Calculated properties

| compound | symmetry | system | functional | remark | result |
|---|---|---|---|---|---|
| amorphous In-Ga-Zn oxide (In:Ga:Zn = 2:1:3) | - | O atom (bonded to 2 In and 1 Ga; 1.63 Å from the defect) at interstitial H (charge +1; as a hydroxyl; nearest metals In at 2.5 Å, In at 2.6 Å, Ga at 2.6 Å, Zn at 2.7 Å and In at 2.7 Å) | DFT (r2SCAN) | such values missed their lab check; a learned potential made the glass | ¹⁷O quadrupole coupling C_Q (eQV_zz/h) -4.38 MHz; η (EFG) 0.82 |
| SiH2Cl2 adsorbed on Si-terminated C54-TiSi2(111) precovered with 4.4 CH3CH(CH3)O per nm² | - | 1.36 nm² cell | RPBE//rev-vdW-DF2 | the same calculation in rev-vdW-DF2 missed its lab check on clean surfaces; the surface itself rearranges; the layer rearranges into a lower form than its reference; an adsorbed state may be short-lived; the search may have missed a lower arrangement of the layer; it binds differently on the clean surface | change in adsorption energy relative to the clean surface (positive = weaker binding) -0.20 eV |
| an interstitial O2 molecule in amorphous Ga-Zn oxide (Ga:Zn = 1:1) | - | at a site beside a void where it rests at charge 0 as a triplet O2 molecule, with O bonded to Zn at 2.33 Å, and O bonded to no metal | HSE06 (relaxed in HSE06) | a learned potential made the glass; not checked against measurements, and a related check on crystals missed; one site in one model; includes a lasting rearrangement of the glass | effective correlation energy U_eff 0.56 eV |
| h-BN | P6₃/mmc | (N(B) + Al(B)) complex, at the measured lattice, charge +1, spin 1/2, about C1 symmetry, nucleus: Al with 4 N at 1.74 to 2.04 Å, part of the defect, 2.75 Å from the atom with the most spin | DD-PBE0 on HSE06 geometries | the sign means little, as η is near 1 | ²⁷Al quadrupolar coupling constant 13.1 MHz |
| BP | F4̄3m | P_B at the P core of the 30° Shockley partial dislocation, Burgers vector 1/6⟨112⟩, line along ⟨110⟩, glide plane (111), core structure: glide set, with its core atoms paired along the line, one defect per 12.8 Å of line | dielectric-dependent r²SCAN hybrid on r²SCAN geometries | the same calculation in r2SCAN missed its lab check in Si | binding energy to the dislocation (positive = attractive) for a mid-gap Fermi level, charge state 0 at the core and +2 in the bulk 0.94 eV |
| uncovered TiN(100) | - | band of the Ti-Cl stretch of Cl bonded to Ti (one mode per cell) at the reacting site after the step HfCl4 → HfCl3* + Cl*, in-plane cell area of 1.2 nm² | rev-vdW-DF2 | the product may have lower forms | mean bond distance of the stretching bonds 2.358 angstrom |
| a shorted capacitor of polar (Pca21) HfO2 (001) between W(110) electrodes | - | 8 cation planes thick, bcc W strained to fit the film, abrupt single-domain model, polarization counted from cubic fluorite, with 1/2 O added for each outermost cation at its top interface, polarized toward the top interface | PBEsol on r²SCAN+rVV10 geometries | not checked against measurements | Ez in the film (+z along the out-of-plane polarization) 1.7 MV/cm |
| amorphous Ga-Zn oxide (Ga:Zn = 5:1) | - | O atom (bonded to 2 Ga and 1 Zn at 1.80 to 2.06 Å), defect-free, quenched sample 4 | HSE06 on r²SCAN geometries | such values missed their lab check; a learned potential made the glass | ¹⁷O quadrupole coupling C_Q (eQV_zz/h) 4.83 MHz |
| amorphous Ga-Zn oxide (Ga:Zn = 2:1) | - | Ga atom (bonded to 5 O; 3.75 Å from the defect) at an O vacancy holding two H (charge 0; as two H on metals; the missing O was bonded to 2 Ga and 1 Zn; nearest metals Ga at 1.7 Å, Ga at 1.9 Å, Zn at 2.0 Å, Zn at 3.0 Å and Ga at 3.1 Å) | LAK on r²SCAN geometries | such values missed their lab check; a learned potential made the glass | ⁷¹Ga C_Q 14.1 MHz |
| α-Al₂O₃ | R3̄c | (Zn(Al) + Hf(Al)) complex, ground-state structure at each charge state q | DFT (r2SCAN) | the supercell may bias an open shell's anisotropy; not checked against measurements | lowest principal value of the elastic dipole tensor for q = -1, EF = E_VBM (positive = expansive) 18.8 eV; second-largest principal value of the elastic dipole tensor Pij at q = -1 with the Fermi level at the valence band edge (positive sign for expansion) 29.3 eV; largest principal value of the elastic dipole tensor in charge state -1 with the Fermi level at the VBM (positive for lattice expansion) 34.9 eV |
| amorphous In-Ga-O with In:Ga = 1:2 | - | O atom (neighbours Ga at 1.85 Å (which has 4 O), Ga at 1.90 Å (5 O), In at 2.13 Å (6 O)), pristine structure from quench run 6, 1 eV line broadening, absolute energy scale set by the measured peak of ZnO | r²SCAN with half a core hole | not checked against measurements; a learned potential made the glass | absolute height of the 1st of 2 peaks in the oxygen K-edge absorption spectrum 1.28 Mb; absolute height of the 2nd of 2 peaks in the oxygen K-edge absorption spectrum 0.91 Mb |
| a-InGaZnO (In:Ga:Zn = 2:1:2) | - | nearest metal to an H on metal at interstitial H (charge -1) | r²SCAN ΔSCF | not checked against measurements; a learned potential made the glass; without the cell's charged background, about 0.2 eV higher per unit of positive charge; some sites include a lasting rearrangement of the glass; most sites probably have a lower form | average Zn 2p binding energy of the 12 sites bonded to 3 O and 1 H minus the average for Zn in the defect-free film -0.02 eV; average Zn 2p binding energy of the 4 sites bonded to 4 O and 1 H minus the average for Zn in the defect-free film -0.21 eV |